First-principles data

1. Sn6STe5 (P-3m1), -4.5% biaxial strain in the (10-10) plane: DFT-LDA atomic volume 27.9 Å³/atom
2. Ni3Co2Cu (No. 164): DFT-LDA (remark: doubtful: it includes the strain energy of another functional's geometry) E_form 0.20 eV atom⁻¹
3. Zr2Si (I4/mcm), +1.6% biaxial strain in the (001) plane: PET-OMat-S (machine-learned potential) (remark: without LO-TO splitting) top zone-centre optical mode 316 cm^-1
4. HfIn3N4 (No. 221): r2SCAN meta-GGA ρ 9.419 g/cc, mean NN distance 2.337 angstrom, lattice parameter a 4.673 angstrom, mean bond length at the Hf site for 6-fold coordination 2.337 angstrom, mean bond length at the In site for 6-fold coordination 2.337 angstrom
5. Sc2InAlN4 (No. 160): r2SCAN meta-GGA lattice parameter a 3.140 angstrom, c-axis lattice parameter 30.69 angstrom, ρ 5.471 g/cc, mean NN distance 2.193 angstrom
6. In3Al3As2Sb4 (P3m1): r2SCANh+SOC atomic volume 29.8 Å³/atom
7. ordered Mg1.75Zn0.25Ge (No. 215): PBEsol+D3(BJ) (remark: without LO-TO splitting) top zone-centre optical mode 335 cm^-1
8. B19 AuCd: DFT (PBEsol) ρ 14.12 g/cc, mean NN distance 2.893 angstrom, lattice parameter a 4.755 angstrom, ⟨d⟩ from the Cd site to its 12 NNs 2.961 angstrom; vs experiment: a = 4.76 Å (β', oP4, on the paper's own axes); AuCd (trigonal, P31m): density = 14.02 g/cm³ (298 K, X-ray density, X-ray diffraction)